DFT results

Formula & Space group & System & Theory & Remark & Result \\
\hline
MgLa$_4$Zn & P4/mmm, tetragonal & - & OFR2 & - & DOS within ~0.4 eV of E$_F$ 1.256 states/eV per atom \\
SbVO$_4$(001) slab & P2$_1$/c, monoclinic & film 5.2 angstroms in thickness & WC & not the ground state & highest spin magnetic moment among all atomic sites 0.000 Bohr magnetons \\
Sr3Ir4Sn4 & I-42m & neutral Sn-on-Ir antisite, 33-atom cell, from the pure elements & DFT (PBEsol) & - & ΔE$_f$ 1.0 eV \\
Sc$_3$Co$_8$Sn & P3m1, trigonal & substitutional Fe impurity at the Co site (FeCo) (site 1 of 4), on 1 of 24 sublattice sites & MACE-MPA-0 (machine-learned potential) & - & energy of substitution 0.0 eV \\
Sc$_2$HfB$_6$(10$\bar{1}$0) slab & P6/mmm, hexagonal & film 18.8 angstroms in thickness & HSE06 hybrid DFT & - & DOS within ~0.2 eV of E$_F$ 0.225 states/eV per atom \\
Au3CuIn & P21/c & - & r2SCAN meta-GGA & doubtful: it includes the strain energy of another functional's geometry & formation energy -0.1 eV per atom \\
Ta$_8$VN$_9$ & Cc, monoclinic & intermediate pair & DFT (PBEsol) & doubtful: the cell, or its vacuum, may be too small for this result & defect pairing energy (negative when pairing is favourable) -0.061 eV \\
CdSn$_4$Te$_5$(100) slab & I4/m, tetragonal & film 14.8 angstroms in thickness & MS1 & doubtful: it includes the strain energy of another functional's geometry & surface energy per unit area 0.2 J/m2 \\